Calculated properties

r2SCAN+rVV10 gives PO2Br (Cc) a formation energy of -1.56 eV/atom.
r²SCAN gives KCoS2 (C2/c) a formation energy of -0.82 eV/atom.